Compound & Symmetry & Case & Functional & Remark & Theoretical band gap [eV] & experiment \\
\hline
AuIn2 & Fm-3m & +3% biaxial strain in the (110) plane & HISS+SOC & - & 0.00 & unstrained AuIn2 (Fm-3m): band gap 0 eV (a metal, no gap) \\
cubic Ni$_2$GeO$_4$ (nickel orthogermanate) & Fd$\bar{3}$m, No. 227 & at 5 GPa & HSE06 & - & 4.00 & - \\
tetragonal FeO$_4$ & I$\bar{4}$2m, No. 121 & using the RuO$_4$ cell parameters & sX-LDA & - & 1.51 & - \\
orthorhombic InAuNi & Imma, No. 74 & -0.8% axial strain in the [010] direction & MS-B86bl & - & 0.00 & - \\
Zr6GaP2 & P-62m & +3% biaxial strain in the (0001) plane, other dimensions held & MVS & - & 0.00 & - \\
hexagonal BI$_3$ (triiodoborane) & P6$_3$/m, No. 176 & - & HSE06+D3 & - & 3.74 & - \\
hexagonal Cu$_2$CeLaSi$_2$ & P$\bar{6}$m2, No. 187 & - & PBEsol & - & 0.00 & - \\
cubic Al$_2$AgNi & Fm$\bar{3}$m, No. 225 & - & GAM & - & 0.00 & - \\
rhombohedral SiCl$_3$ & R$\bar{3}$, No. 148 & at 0.5 GPa & HSEsol & - & 6.22 & - \\
Sn3Si2GeN8 & Cm & at 2.5 GPa & evGW0@PBEsol & - & 2.22 & - \\
cubic CoPSe (cobalt phosphoselenide) & P2$_1$3, No. 198 & - & HSE06 & - & 1.68 & - \\
tetragonal PbAg$_2$SiO$_4$ & I$\bar{4}$, No. 82 & - & PBE0 & - & 3.39 & - \\
cubic Al$_2$Ir & Fm$\bar{3}$m, No. 225 & -2% axial strain in the [111] direction & HSE06 & - & 0.00 & - \\
AgBiSiSe4 & I-4 & - & HSE06 & - & 1.55 & - \\
orthorhombic Pt$_2$PdCo$_3$ & Amm2, No. 38 & alternating spin-up and spin-down (010) planes & HSE06 & - & 0.00 & - \\
monoclinic Sb$_4$As$_2$TeS$_3$ & Cm, No. 8 & -0.8% axial strain in the [010] direction & TM & - & 0.23 & - \\
orthorhombic Cd$_3$Ti$_5$ & Cmmm, No. 65 & - & r2SCAN & - & 0.00 & - \\
monoclinic Au$_5$Mo & P2/m, No. 10 & under biaxial strain of +1.6% in the (001) plane, other dimensions fixed & HSE06 & - & 0.00 & - \\
orthorhombic Th$_4$N$_2$Bi$_2$SO & C222, No. 21 & under biaxial strain of +1.5% in the (100) plane, other dimensions fixed & PBEsol & - & 0.17 & - \\
trigonal Bi$_2$AcLi$_2$K & P$\bar{3}$m1, No. 164 & - & HSE06 & - & 1.09 & - \\
orthorhombic Fe$_5$Si & Cmmm, No. 65 & - & r2SCAN & - & 0.00 & - \\
CaF2 & P42/mnm & - & DD-RSH-CAM & - & 13.49 & CaF2 (Fm-3m): band gap 12.6 eV \\
monoclinic Ga$_6$N$_2$P$_3$Sb & Pm, No. 6 & - & HSE06 & - & 0.00 & - \\
Ni2AuIn & P4/mmm & +1.5% biaxial strain in the (100) plane & LDA & - & 0.00 & - \\
trigonal Ti$_2$SnSSe$_5$ & P3m1, No. 156 & - & vdW-DF-cx & - & 0.00 & - \\
trigonal Ni$_3$Co$_4$Ag & P3m1, No. 156 & -1.5% biaxial strain parallel to (0001) & r2SCAN & - & 0.00 & - \\
Al2SiSe & I-42d & at 4 GPa & GW (G0W0@HSE06) & - & 1.90 & - \\
LiTaS3 & Pnma & - & HSE06 & - & 0.96 & - \\
orthorhombic CF$_4$ (perfluoromethane) & Cmc2$_1$, No. 36 & at 1 GPa & HSE06+D3 & - & 12.01 & - \\
hexagonal CuPd$_5$ & P$\bar{6}$2m, No. 189 & - & HSEsol & - & 0.00 & - \\
tetragonal PdNiRu$_2$Si$_2$ & P4/mmm, No. 123 & - & HSE06 & - & 0.00 & - \\
tetragonal Sn$_2$Rh$_2$U & I4/mmm, No. 139 & - & HISS & not the ground state & 0.00 & - \\